transition-state theory on optB88-vdW//r²SCAN+rVV10 run on SiO2(101) in the α-cristobalite phase functionalized with Si-H groups at 4.9 nm⁻², reaction Si-H* + MoOCl4 → Si-(MoOCl4·H)*, A = 1.63 nm², P = 10 Pa (remark: r2SCAN+rVV10 missed its lab check on sticking probabilities; the product can fall back, so it assumes a further step that takes 1 s; with estimated vibrations) finished: log10 of the net rate per site in s⁻¹ at 150 °C, for this reaction in the absence of competing ones = -10.0, log10 of the net rate per site in s⁻¹ at 250 °C, for this reaction in the absence of competing ones = -9.1, log10 of the net rate per site in s⁻¹ at 350 °C, for this reaction in the absence of competing ones = -9.8, log10 of the net rate per site in s⁻¹ at 450 °C, for this reaction in the absence of competing ones = -10.4
transition-state theory on r²SCAN+rVV10 run on amorphous Si3N4, surface groups: 4.3 NH2/nm² + 4.3 NH/nm², reaction NH2* + EtOH → OEt* + NH3 (EtOH = ethanol), A = 1.16 nm², P = 10 Pa (remark: this method missed its lab check on sticking probabilities; its edge-sharing tetrahedra may be unusually reactive; one patch of a glass that a learned potential made; the slab has a lower form; with estimated vibrations) finished: log10 of the net rate per site in s⁻¹ at 150 °C, for this reaction in the absence of competing ones = -10.3, log10 of the net rate per site in s⁻¹ at 250 °C, for this reaction in the absence of competing ones = -8.6, log10 of the net rate per site in s⁻¹ at 350 °C, for this reaction in the absence of competing ones = -7.5, log10 of the net rate per site in s⁻¹ at 450 °C, for this reaction in the absence of competing ones = -6.6